DFT results

calcium silver vanadium oxide (CaAg3VO4) in P-1 (treated as non-magnetic) was studied in r2SCAN+U, where its ρ equals 6.28 g/cc and its total DOS at the Fermi energy equals 0.059 per eV per atom.

ordered V3Sb0.5P0.5 in P4222 was studied in r2SCAN, where its ρ equals 6.63 g/cc, its energy relative to competing phases equals 217 meV atom⁻¹, its cohesive energy equals 4.53 eV atom⁻¹ and its total DOS at the Fermi energy equals 0.69 per eV per atom.

Li3Co2Pt7Ga4 intermetallic in P4/nmm was studied in PBEsol, where its ρ equals 14.04 g/cc, its energy relative to competing phases equals 31 meV atom⁻¹ and its total DOS at the Fermi energy equals 0.44 per eV per atom.

yttrium copper germanide (YCu3Ge2) in Cmcm was studied in r2SCAN, where its ρ equals 7.43 g/cc, its energy relative to competing phases equals 16 meV atom⁻¹, its cohesive energy equals 4.37 eV atom⁻¹ and its total DOS at the Fermi energy equals 0.25 per eV per atom.

gadolinium niobium oxide (Gd2NbO5) in P4/n was studied in r2SCAN, where its ρ equals 8.38 g/cc and its cohesive energy equals 7.00 eV atom⁻¹.

LuOsPd intermetallic in P3 was studied in r2SCAN, where its ρ equals 14.32 g/cc, its energy relative to competing phases equals 213 meV atom⁻¹, its cohesive energy equals 5.98 eV atom⁻¹ and its total DOS at the Fermi energy equals 0.57 per eV per atom.

BaS6Sb2Sn in P-1 was studied in r2SCAN, where its ρ equals 4.12 g/cc and its cohesive energy equals 3.61 eV atom⁻¹.

Within r2SCAN, platinum rhodium oxide (Pt2Rh3O7) in P3 is found to have a ρ of 10.00 g/cc, an energy relative to competing phases of 97 meV atom⁻¹, a cohesive energy of 4.67 eV atom⁻¹ and a total DOS at the Fermi energy of 0.12 per eV per atom.